Simulation summary

Sb6Te2Se [P-3m1] was studied in r²SCAN+rVV10, from the elastic constants, where its longitudinal elastic wave velocity of the polycrystalline aggregate equals 2.80 km/s, its v_t (polycrystal) equals 1.61 km/s and its elastic Debye temperature equals 158 K.

Within DFT-r2SCAN, AlLiS2 [I-42d] is found to have a theoretical density of 2.06 g/cc, an E_hull (compound itself excluded from the hull) of -87 meV/atom and a cohesive energy of 4.24 eV/atom.

Within r²SCAN, from the optical spectrum, Cu2In9N6O2 [I-4m2] is found to have a Drude plasma frequency of 2.80 eV.

Within HSE06+D3, Ag2CdSiTe4 [Pc] is found to have a computed lowest direct bandgap of 1.70 eV, a computed fundamental gap including spin–orbit effects of 1.46 eV, a theoretical density of 6.02 g/cc and an E_hull (compound itself excluded from the hull) of 7 meV/atom.

the Ni3Ti (20-21) surface [P63/mmc] (non-spin-polarized) was studied in DFT-r2SCAN, where its E_vac − E_F equals 4.63 eV.

AlBe2F14H4InNNa2Tl3 [P1] was studied in r²SCAN+rVV10, where its theoretical density equals 5.24 g/cc.

Experiment gives Ga2Mn2S5 (P-3m1) a density of 3.73 g/cm³ (trigonal). Within r²SCAN+rVV10, Ga2Mn2S5 [P-3m1] is found to have a theoretical density of 3.83 g/cc, an E_hull (compound itself excluded from the hull) of 15 meV/atom and a cohesive energy of 4.10 eV/atom.

Within DFT-PBEsol, the ScTi3Zn4 (211) surface [Im-3m] is found to have a surface energy γ of 1.97 J/m2.

Nb3O8Zr [P-4m2] was studied in DFT-r2SCAN, where its theoretical density equals 5.47 g/cc, its E_hull (compound itself excluded from the hull) equals 66 meV/atom, its cohesive energy equals 6.94 eV/atom and its DOS at E_F equals 0.15 per eV per atom.

K3O4V [P213] was studied in r²SCAN+rVV10, where its ΔH_f equals -2.39 eV/atom.

Within Meep, on r²SCAN with the gap of HSE06, BiCl6Lu [C2] is found to have an extinction ratio of the wire grid at 193 nm of 42.0 dB and a TM transmittance of the wire-grid polarizer at 193 nm of 29 %.

B2CZr2 [P63/mmc] was studied in DFT-PBEsol, where its V/N equals 11.2 Å^3/atom.

Within DFT-r2SCAN, BeSb2 [I41/amd] is found to have a theoretical density of 5.21 g/cc, a cohesive energy of 2.40 eV/atom and a DOS at E_F of 0.594 per eV per atom.

Mn2FeB4 [Immm] (double counting: fixed, bands: r2scan, kelvin: 600, wavelength: 5000) was studied in r²SCAN+DMFT at 600 K with a fixed double counting, where its band gap in the paramagnetic state (DMFT optics) equals 0.0 eV, its DMFT-calculated reflectivity R at λ = 5000 nm equals 84 %, its DMFT absorption coefficient at 5000 nm equals 29.3 per μm, its ratio of DMFT to DFT optical spectral weight up to 0.5 eV equals 79 %, its flat-surface solar absorptivity calculated by DMFT equals 45 % and its DMFT-calculated visible light transmission (VLT) through a 10 nm metal layer equals 30 %.

F4N2O2Zn [C2/m] was studied in r²SCAN+rVV10, where its net magnetization equals 0.00 μ_B/atom.

In experiments on GeTe (R3m), the density is 6.19 g/cm³ (298 K) and the cohesive energy is 589 kJ/mol (heats of formation). GeTe [P63mc] was studied in r²SCAN+rVV10, where its theoretical density equals 4.45 g/cc, its E_hull (compound itself excluded from the hull) equals 156 meV/atom and its cohesive energy equals 3.18 eV/atom.

In experiments on AgBiS2 (phase not stated), the band gap is 0.9 eV (reflectivity). Within DFT-HSE06, AgBiS2 [Pnma] is found to have a computed bandgap of 1.88 eV.

Within Boltzmann equation in r²SCAN, C3Ca2MgO9 [P212121] (temperature: 300) is found to have a ⟨Γ/ω⟩ (phonon BTE, r2SCAN, 300 K) of 8.60 %.

Within DFT-r2SCAN, Ge2Mn2Na [I4/mmm] is found to have a ΔH_f of -0.18 eV/atom.

IrRu2 [P63/mmc] was studied in DFT-PBEsol, where its shear elastic modulus equals 213 GPa and its Young modulus equals 535 GPa.

Within DFT-HSE06, BaCrO6Te [C2] is found to have an optical birefringence at a wavelength of 193 nm based on the HSE06 electronic structure of 0.134 and a refractive index n at 193 nm from the HSE06 band structure of 2.16.

Within r²SCAN+U+rVV10, Ba2Ni3O9Sr [R-3c] (temperature: 300) is found to have a r2SCAN+U Boltzmann-transport lattice thermal conductivity κ_l along the highest-κ direction at 300 K of 2.45 W/(m·K), an average lattice thermal conductivity of the isotopically pure crystal at 300 K (BTE, r2SCAN+U) of 1.88 W/(m·K), a four-phonon scattering fraction for heat-carrying modes at 300 K from the Boltzmann transport equation with r2SCAN+U of 23.4 %, a Λ_50 (r2SCAN+U phonon BTE, 300 K) of 5.7 nm, a lattice thermal conductivity along the a axis at 300 K from the Boltzmann transport equation with r2SCAN+U of 1.57 W/(m·K) and a lattice thermal conductivity along the b axis at 300 K (BTE, r2SCAN+U) of 1.57 W/(m·K).

LiSi3B6 [Cmce] was studied in time-dependent r²SCAN, where its main EELS peak energy (TDDFT) equals 19.8 eV.

Within r²SCAN+rVV10, harmonic, F8SSi [Cmm2] (remark: relaxed again to a volume 12% smaller than its try's) is found to have a lowest zone-center optical phonon frequency from r2SCAN (imaginary modes shown as negative) of 12 cm^-1, a highest Γ-point phonon frequency without LO-TO splitting (r2SCAN) of 1012 cm^-1, a minimum r2SCAN phonon frequency at cell-doubling zone-boundary points (negative if imaginary) of -45 cm^-1, a frequency of the most unstable phonon mode from r2SCAN (negative, or 0 if all modes are stable) of -46 cm^-1 and a highest r2SCAN phonon frequency of 1046 cm^-1.